Simulation summary

Task: estimate the r2SCAN result for zinc in an interstitial position (Zn_i) in tetragonal Pb2ZrTiO6 [P4mm, No. 99] (remark: may include the filling of a band).
Answer: binding energy of one added Zn atom -3.53 eV and voltage for one added Zn atom -1.77 V

Task: estimate the r2SCAN result for zinc in an interstitial position (Zn_i) in orthorhombic Fe3B [Pnma, No. 62] (remark: with one B atom pushed out of its site, with the framework broken).
Answer: binding energy of one added Zn atom -3.17 eV

Q: What does r2SCAN give for interstitial Zn in V5Al2C3 [R-3m]?
A: The binding energy of one added Zn atom is -2.99 eV, the voltage for one added Zn atom is -1.49 V, the volume that one added Zn atom takes up is 12.9 Å³ and the change of the cell's net moment with one Zn atom added is 0.00 μB.